We ran DFT (PBE) on substitutional Pb on the Hg site in rhombohedral HgCu3C (No. 166) (1-in-7 replacement) and found that its substitution energy E_sub is 0.3 eV.
We ran PBE+D3 on monoclinic Bi2Sb2Se3Te3 (No. 8) (remark: doubtful: the gap is so narrow that the bands may be inverted) and found that its m_h* (harmonic average over directions) is 0.278 m₀.
We ran DFT (PBE) on a neutral missing O atom in rutile GeO2 (No. 136) (O-rich case, periodic cell with 24 atoms) and found that its formation energy is 4.3 eV.
We ran DFT (PBEsol) on orthorhombic Al4Sb3Bi (No. 25) and found that its K_0 is 51 GPa.
We ran DFT (PBEsol) on a (11-20)-oriented trigonal Cd2SSe surface (No. 156) (t_film = 4.2 Å) and found that its E_surf is 0.3 J/m2.
We ran DFT (PBEsol) on substitutional Sb on the Mg site in trigonal Mg2SrAs2 (No. 164) (ε_biaxial = -3%, strain plane (0001) in the ordered-cell basis, doping level 1/12) (remark: doubtful: it includes the strain energy of another functional's geometry) and found that its substitution energy E_sub is 2.9 eV.
We ran DFT (PBEsol) on trigonal GeSi2C2Sn (No. 156) and found that its cell length a is 3.484 angstrom, its lattice parameter c is 8.755 angstrom, its mass density is 4.900 g/cm^3, its average distance from each atom to its closest neighbor is 1.991 angstrom and its minimum nearest-neighbour distance is 1.862 angstrom.
We ran DFT (PBE) on In substituting for Ni in Ni2SiO4 (Fd-3m) (1 in 8) (remark: doubtful) and found that its substitution energy E_sub is -0.3 eV.
When a sheet of Sc2Sb2Se4TeS is calculated with HSE06 hybrid DFT (remark: doubtful), the CBM depth below vacuum is 3.7 eV.
We ran DFT (PBEsol) on Pb substituting for Al (next to 3 As and 1 P) in Al2PAs (R3m) (under +0.5% of biaxial strain in the (0001) plane ({111} on the underlying cubic axes), 1 in 14) and found that its substitution energy E_sub is 2.3 eV.
When Cu3AlIn2O6 (C2/m) is calculated with DFT (PBEsol), the mass density is 6.109 g/cm^3, the average distance from each atom to its closest neighbor is 1.895 angstrom, the cell length a is 5.463 angstrom, the b lattice parameter is 9.482 angstrom, the lattice parameter c is 5.992 angstrom and the interaxial angle β in the conventional cell is 108.0 °.
We ran WC on a (110)-oriented 3C-AlN surface (t_film = 4.6 Å) and found that its theoretical energy band gap is 1.6 eV. Experiment gives bulk AlN (zinc blende, F-43m) a band gap of 5.34 eV (indirect).
When orthorhombic ZnMgSr4N4 (No. 65) is calculated with mBJ, the theoretical largest gap near E_F is 1.085 eV and the theoretical highest occupied to lowest unoccupied eigenvalue gap is 1.085 eV.
When a (10-10)-oriented hexagonal PdBi surface (No. 194) (t_film = 11.1 Å) is calculated with DFT (PBEsol), the vacuum work function is 4.3 eV.
When a (110)-oriented cubic Nb3Ta surface (No. 225) (t_film = 9.4 Å) is calculated with DFT (PBE), the E_surf is 2.1 J/m2.
We ran HSE06 hybrid DFT on a neutral S-on-Se antisite in a sheet of Ga2SeS (48 atoms/cell) and found that its CBM depth below vacuum is 3.4 eV.
We ran PBE+D3(BJ) on a 2D slab of rhombohedral Sb2SeTe2 (No. 160) (3 ML) (remark: doubtful) and found that its ionisation energy is 5.3 eV.
When a (010)-oriented orthorhombic SnGeN2 surface (No. 46) (t_film = 11.7 Å) is calculated with DFT (PBE), the E_surf is 1.0 J/m2.
When trigonal Ni2Co (No. 164) is calculated with MEAM (force field) (remark: without LO-TO splitting), the highest Γ-point phonon frequency is 278 1/cm.
When a 2D slab of monoclinic ZnMg2Cl6 (No. 12) (2 ML) is calculated with DFT-LDA, the CBM depth below vacuum is 3.4 eV.
We ran r2SCAN meta-GGA on substitutional C on the N site in willemite-II Si3N4 (C doping level: 6.25%) and found that its net magnetic moment of the simulation cell (spin only) is 1 μB and its largest atomic spin magnetic moment is 0.385 μB.
We ran PET-OMAD-S+D3(BJ) (machine-learned potential) on a 2D slab of rhombohedral MoSeTe (No. 160) (3 ML) and found that its cleaving energy is 1.0 J/m2.
We ran PBE+D3 on a neutral Bi-on-Sb antisite in rhombohedral Li6SbBi (No. 166) (biaxially strained by -0.5% in the (0001) plane ({111} in cubic notation), cell of 32 atoms, elemental reference states) (remark: doubtful: it includes the strain energy of another functional's geometry) and found that its formation energy is 0.4 eV.
When substitutional Co on the Cu site in trigonal CuAl2 (No. 164) (1-in-9 replacement) is calculated with TPSS (remark: doubtful), the electronic DOS in a window of about ±0.4 eV centered on the Fermi energy is 0.308 states/eV per atom.